DFT results

CaZn7O8 (P3m1); r2SCAN; lowest optical phonon at the zone centre (negative if imaginary): 84.03 cm⁻¹; mean electronic relative permittivity: 4.152; long-wavelength refractive index (mean over directions): 2.038
FePt (Pmma); HSEsol; calculated band gap: 0.00 eV; vs experiment: FePt (P4/mmm): band gap 0 eV (metallic, no gap)